polar orthorhombic (Pca21) HfO2 with Sn on 6.25% of the cation sites and uncompensated vacancies on 1.56% of the O sites, stress-free, one quasi-random Hf30Sn2O63 cell, uniform polarization reversal through the tetragonal structure
functional: LDA
remark: the same calculation in r2SCAN+rVV10 missed its lab check; the tetragonal structure is distorted; real films switch at far lower fields
intrinsic coercive field from max. dE/dP along the path, forward switching: 16.5 MV/cm
intrinsic E_c from the steepest slope of the path (backward): 12.2 MV/cm

polar Pca2₁ phase of ZrO2 with 3.12 cat.% In and 3.12 cat.% Nb, stress-free, one quasi-random Zr30InNbO64 cell, uniform polarization reversal with oxygen crossing the cation planes, through Pbcm
functional: r²SCAN
remark: the same calculation in r2SCAN+rVV10 missed its lab check; real films switch at far lower fields
intrinsic coercive field from max. dE/dP along the path, forward switching: 14.5 MV/cm
intrinsic E_c from the steepest slope of the path (backward): 14.5 MV/cm